DFT results

[HSE06 on r2SCAN geometries] low-density a-InGaZnO4 model with ρ = 5.24 g·cm⁻³, O atom (bonded to 1 In, 1 Ga and 1 Zn at 1.84 to 2.08 Å) (the lower in coupling of 2 such), sample 5, generated by quenching, no defect introduced (remark: such values missed their lab check; a learned potential made the glass; the sign means little, as η is near 1): C_Q (e²qQ/h) of ¹⁷O = -4.93 MHz